{"compound": "Ta2NbHfC4", "space_group": "P2/m, monoclinic", "method": "r²SCAN", "energy of formation [eV per atom]": -0.9}
{"compound": "GaZn2Y3", "space_group": "P4/mmm, tetragonal", "method": "r²SCAN", "density of states within about 0.2 eV of the Fermi level [states/eV per atom]": 0.751, "Drude plasma energy (mean over directions) [eV]": 3.749, "Drude plasma energy (in the basal plane) [eV]": 3.842, "Drude plasma energy (along c) [eV]": 3.555, "resistivity times mean free path, ρλ (mean over directions) [10⁻¹⁶ Ω m²]": 16.13, "resistivity times mean free path, ρλ (in the basal plane) [10⁻¹⁶ Ω m²]": 14.83}
{"compound": "GeSiC2", "space_group": "P-4m2, tetragonal", "system": "under biaxial strain of +3% in the (001) plane, other dimensions fixed", "method": "PBEsol+D3(BJ)", "calculated smallest direct gap [eV]": 1.767}
{"compound": "InHg2CuTe4", "space_group": "I-42m, tetragonal", "method": "GGA-PBEsol", "energy of formation [eV per atom]": -0.2}